Q: What does scalar-relativistic CCSD(T) give for the Ge–Zr pair (neutral atoms, isolated) (lowest state found, head-on (180° c.m. scattering), c.m. energies) (remark: not checked against measurements)?
A: The distance of closest approach (at 1 eV) is 1.880 Å, the distance of closest approach (at 3 eV) is 1.790 Å, the distance of closest approach (at 10 eV) is 1.611 Å, the distance of closest approach (at 100 eV) is 1.096 Å, the distance of closest approach (at 300 eV) is 0.842 Å and the distance of closest approach (at 1000 eV) is 0.615 Å.

Q: What does LAK give for a stack of amorphous Al2O3 between Mo(110) electrodes with 6.2 more O per nm² (interface 1) (remark: one small model of the interface; the same calculation in HSE06 failed its lab check on electron barriers)?
A: The hole barrier from the Fermi level to the oxide's VBM is 2.98 eV.

Task: estimate the LAK ΔSCF on r²SCAN geometries result for a Ga atom (neighbours O at 1.80, 1.84 and 1.85 Å; H at 1.62 Å; nearest metal Ga at 3.15 Å; 1.62 Å from the defect) at an O vacancy holding two H (charge 0; as two H on metals; the missing O was bonded to 2 In and 2 Ga; nearest metals Ga at 2.1 Å, In at 2.1 Å, Ga at 2.2 Å, In at 2.5 Å and Ga at 3.3 Å) in a-InGaO (In:Ga = 3:1) (remark: not checked against measurements; a learned potential made the glass).
Answer: core-level Ga 2p binding-energy shift (relative to its element's mean in the defect-free film) -0.30 eV

Q: What does DFT (PBEsol) give for manganese replacing ruthenium at a Σ5 (310)[001] symmetrical tilt boundary in CsCl-structured RuAl (GB solute coverage = 1.18 atoms nm⁻²) (remark: not checked against measurements)?
A: The segregation energy from the same sort of site in bulk RuAl (negative if bound) (most stable site) is -0.31 eV.

Task: estimate the optB88-vdW//rev-vdW-DF2 result for the H-transfer step from adsorbed PH2 to the Co(0001) surface, PH2* → PH* + H* (remark: the same calculation in rev-vdW-DF2 missed its lab check; the saddle is mainly another motion than the bond's breaking).
Answer: activation barrier from the adsorbed reactant 0.10 eV

Task: estimate the rev-vdW-DF2 result for an ordered monolayer of the phosphonic acid C6H7O3P (R-PO(OH)2 → RPO3H* + ½ H2, R = phenyl) on bare Au(111) (3.43 molecules per nm², 1 per cell) (remark: without the herringbone reconstruction).
Answer: mean number of bonds to the surface 2 per molecule and mean bond length from the molecule's O to the surface's Au 2.28 Å

Q: What does dielectric-dependent range-separated hybrid r²SCAN give for one Se adatom on unsupported puckered single-layer GeSe (remark: depends on the cell's size; a charge is only barely stable; such values missed their lab check)?
A: The transition level above valence band (+1/0) is 0.07 eV, the transition level below conduction band (+1/0) is 2.59 eV and the transition level relative to the vacuum level (+1/0) is -5.45 eV.

Q: What does HISS + transition-state theory with r²SCAN prefactors give for missing oxygen atom in amorphous In-Ga-Zn oxide with In, Ga and Zn in the atomic ratio 10:1:1 (structure 5, 177 atoms per cell) (remark: a learned potential made the glass; not checked against measurements)?
A: The activation energy of the defect's diffusivity (charge +2, 100 to 400 °C) is 1.36 eV and the log10 of the diffusivity's Arrhenius prefactor in cm²/s (charge +2, 100 to 400 °C) is -1.4.

Task: estimate the HSE06 on r²SCAN geometries result for an O atom (bonded to 1 In, 2 Ga and 1 Zn; 2.51 Å from the defect) at an O vacancy holding one H (charge -1; as H on metal; the missing O was bonded to 1 Ga and 3 Zn; nearest metals Zn at 1.7 Å, Zn at 1.8 Å, Zn at 2.3 Å, Ga at 2.8 Å and In at 3.5 Å) in a-In–Ga–Zn–O with cation ratio In:Ga:Zn = 1:2:1 (remark: such values missed their lab check; a learned potential made the glass; metals trap two of the electrons, and in HSE06 such forms are almost never as stable as charge +1; the sign means little, as η is near 1).
Answer: quadrupole coupling C_Q of ¹⁷O 2.44 MHz

Q: What does hybrid DFT (HSE06) give for normal Hf-O bond near the interface of a-HfO2 on a-Al2O3 (1.3 Å into the amorphous HfO2 from interface 1, total charge 0, reaction: Hf-O + H2 → Hf-H + H-O) (remark: one path at one site in one model; the bonds that change differ from those named; not checked against measurements)?
A: The forward barrier is 0.13 eV, the reverse barrier is 0.87 eV and the reaction energy (final less initial state) is -0.75 eV.

Task: estimate the r²SCAN+rVV10//rev-vdW-DF2 result for Ru(10-11) with adsorbed C2 (remark: the same calculation in rev-vdW-DF2 missed its lab check).
Answer: formation energy (against CH4(g) and H2(g)) 2.75 eV

Q: What does DFT (r2SCAN) give for an O atom (neighbours Zn at 2.04 Å (which has 5 O), Zn at 2.05 Å (5 O), In at 2.12 Å (3 O), In at 2.20 Å (6 O); 2.85 Å from the defect) at an O vacancy holding one H (charge 0; as H on metal; the missing O was bonded to 3 In; nearest metals In at 2.0 Å, In at 2.2 Å, In at 2.4 Å, Zn at 3.4 Å and Zn at 3.5 Å) in amorphous In-Ga-Zn oxide (In:Ga:Zn = 3:1:2) (remark: a learned potential made the glass; it may ionize in a larger cell; this form is never the stable one in HSE06)?
A: The net s spin on the atom (in its PAW sphere) is 0.005 electrons and the net p spin on the atom (in its PAW sphere) is 0.042 electrons.

Task: estimate the ωB97X-D3(BJ) result for the gas-phase abstraction Cu(iPr-amd) + OH → Cu(CH3CH(CH3)NC(CH3)NC(CH3)CH3) + H2O (iPr-amd: N,N'-diisopropylacetamidinate).
Answer: C-H distance (reacting bond in the first reactant) 1.11 Å, C-H Mayer bond order (reacting bond in the first reactant) 0.90, Hirshfeld charge on the Cu in the first reactant 0.36 e and Hirshfeld charge on the C at the reaction site in the first reactant -0.01 e

Q: What does LAK on r²SCAN geometries give for a Zn atom (bonded to 5 O; to 4 O without the defect; 3.38 Å from the defect) at interstitial H (charge +1; as a hydroxyl; nearest metals Ga at 2.3 Å, Ga at 2.4 Å, Ga at 2.5 Å, Ga at 2.5 Å and Ga at 3.1 Å) in a-GaZnO (Ga:Zn = 5:1) (remark: such values missed their lab check; a learned potential made the glass; the sign means little, as η is near 1)?
A: The quadrupole coupling C_Q of ⁶⁷Zn is -18.7 MHz.

Q: What does transition-state theory on ωB97M(2)//PBE0-D3(BJ) give for the gas-phase reaction HfCp(NMe2)3 + NH3 → HfCp(NH2)(NMe2)2 + HNMe2 (remark: not checked against measurements; the barrier from the reactants' complex may be much higher)?
A: The log10 of the rate per molecule in s⁻¹ under 100 Pa of the co-reactant (200 °C) is -2.4, the log10 of the rate per molecule in s⁻¹ under 100 Pa of the co-reactant (300 °C) is -1.7 and the log10 of the rate per molecule in s⁻¹ under 100 Pa of the co-reactant (400 °C) is -1.1.

Task: estimate the optB88-vdW//rev-vdW-DF2 result for SiH2F* → SiHF* + H* on the Si-terminated CoSi2(111) surface (remark: the same calculation in rev-vdW-DF2 missed its lab check).
Answer: activation barrier from the adsorbed reactant 0.24 eV

Q: What does rev-vdW-DF2 give for a GaSe-type AlTe monolayer on a polar α-In2Se3 monolayer (1×1 on 1×1 cells, the polar layer strained to fit, the polar layer's dipole towards GaSe-type AlTe, which lies on its fourfold side) (remark: not checked against measurements)?
A: The valence band maximum relative to the vacuum above is -5.211 eV and the conduction band minimum relative to the vacuum above is -4.296 eV.

Q: What does BEEF-vdW on rescaled rev-vdW-DF2 geometries give for outward diffusion of O at the Ir(111) surface (1.7 O atoms/nm², from its most stable site up to 2.15 Å deep to that on the surface)?
A: The overall barrier (without zero-point energy) is 0.03 eV.

Q: What does r²SCAN ΔSCF on r²SCAN+rVV10 geometries give for a surface W atom (bonded to 10 W, and to Cl of the adsorbate; level with the adsorbate-free surface's top heavy atom; one of 3 alike) beside reacted SiMe3Cl (split into C3H9Si (on W) and Cl (on W)) on pristine W(110) (surface coverage 0.88 nm⁻²) (remark: its lab check passed, but had no case like this; other products may be lower)?
A: The core-level W 4f7/2 binding energy (from the Fermi level, calibrated to one measured line) is 31.23 eV, the core-level W 4f7/2 binding-energy shift (relative to the substrate's own line) is -0.16 eV, the initial-state part of the W 4f7/2 shift (relative to the substrate's own line) is 0.02 eV and the final-state (screening) part of the W 4f7/2 shift (relative to the substrate's own line) is -0.18 eV.

Q: What does ωB97M-V/C-PCM//B3LYP-D4 give for aqueous-phase scission of the gallium–arsenic bond in Ga(OH)2(H2O)-AsH2 (a molecular model for GaAs) by the HF2⁻ ion (microsolvated by 3 extra waters, 1 mol/L etchant, metal binds the entering ligand first) (remark: this method missed its lab check; the change with temperature is unreliable; the metal has fewer neighbors than in many solids, so may react far more easily than its film; the metal may hold too few waters; ωB97M-V's barriers on metals are below measured ones)?
A: The log10 of the Eyring rate per bond in s⁻¹ (80 °C, 1 mol/L of etchant) is -3.0.

Q: What does PBE0-D3(BJ)//ωB97X-D3(BJ) give for the gas-phase DI channel e⁻ + CFClBr2 → 2e⁻ + CClBr2⁺ + F?
A: The thermochemical threshold energy at 0 K is 12.19 eV.

Q: What does PBEsol ΔSCF on r²SCAN+rVV10 geometries give for a surface Ge atom (bonded to 3 Ge, and to B of the adsorbate; 0.4 Å below the adsorbate-free surface's top heavy atom) beside reacted BCl3 (split into BCl2 (on Ge) and Cl (on Ge)) on bare (100)-oriented germanium surface with asymmetric dimers in a primitive (2×2) pattern (surface coverage 0.78 nm⁻²) (remark: its lab check passed, but had no case like this; a 3p hole stands in for the 3d one; other products may be lower)?
A: The core-level Ge 3d5/2 binding energy (from the vacuum level of the adsorbate-free surface, calibrated to one measured line) is 33.83 eV and the core-level Ge 3d5/2 binding-energy shift (relative to the substrate's own line) is 0.01 eV.

Task: estimate the PBE0-D4//rev-vdW-DF2 result for the sublimation Zn(C4H7O2)2(s) → Zn(C4H7O2)2(g) (C4H7O2 has SMILES CC(C)C(=O)[O-]) (chain structure, space group P21, 4 formula units per primitive cell) (remark: the same calculation in rev-vdW-DF2 missed its lab check on differences between like compounds; the volume may be wrong, to judge by measurements).
Answer: static sublimation energy (no vibrations) 190.4 kJ/mol, sublimation enthalpy at 298 K (estimated as the static energy minus 2RT) 185.5 kJ/mol and D4 dispersion part of the static sublimation energy 89.8 kJ/mol

Task: estimate the ωB97M-V/SMD//B3LYP-D4 with no outer waters result for the aqueous conversion of [VO2(C2H4O2)(H2O)3]⁺ (distorted octahedral, singlet, ligand bound by 1 carboxyl O, protonated at carboxyl O) to [VO(C2H3O2)(OH)(H2O)2]⁺ (octahedral, singlet, ligand bound by 2 carboxyl O) (balanced by liquid water; ligand, in any protonation state: acetate) (remark: not checked against measurements).
Answer: standard Gibbs energy change at 25 °C 8.4 kJ/mol